DFT results

Formula	Space group	Theory	Remark	Heat of formation [eV atom⁻¹]
Ca₄PbBi₂O₂	Pmm2	SevenNet-0+D3(BJ) (machine-learned potential)	-	-1.60
HfCuSi	P63/mmc	hybrid DFT (HSE06)	-	-0.58
Ru₄Au₅	I4/mmm	DFT-PBEsol	-	0.30
Cs₃NaNb₄O₁₂	Im3̄m	AM05	doubtful: it includes the strain energy of another functional's geometry	-2.28